Computed values

Formula & Space group & System & Theory & Remark & Result \\
\hline
TiTaNi5Pt & Pmm2 & - & PBEsol & - & V/N 12.3 Å3/atom \\
Fe2Ni & Immm & - & r2SCAN & doubtful: it relaxed to a cell whose proportions differ from the given one's by over 8% & near-Fermi-level density of states (DOS, window half-width ≈ 0.2 eV) 0.550 states/eV per atom; ⟨v_F⟩ 4.483 10⁵ m/s; spin polarisation near the Fermi level -54.02 %; highest spin moment of any atom 2.911 Bohr magnetons \\
TaW₂TiC₄ & P2/m, No. 10 & - & PET-OMat-S (machine-learned potential) & - & bulk elastic modulus 315 GPa \\
Mo₂W₂SeTe₇ & P3m1, No. 156 & +1% uniaxial strain along [1-100] & GW (G0W0@r²SCAN) & - & theoretical direct band gap 0.808 eV \\
silicon(II) sulfide & Cmc2₁, No. 36 & +0.75% uniaxial strain along [100] & HSE06+D3(BJ) & doubtful: the cells may differ in a second way, such as a distortion that only some of them made, so their differences needn't come from the stated change & theoretical E_g 0.64 eV \\
C₆Cl₄Se₆Ru₂ & C2/m, No. 12 & at 2 GPa & LDA & - & average electron effective mass 0.71 m_0 \\
AlAuCu₂ & P4/mmm, No. 123 & on the lattice of Pd2AuAl & SOGGA & - & elastic modulus C44 57.44 GPa \\
Ni₁₂Co₃Mn & P4/mmm, No. 123 & - & PET-OMat-S (machine-learned potential) & - & lowest Γ-point phonon frequency excluding acoustic modes (imaginary reported as negative) 85.45 1/cm \\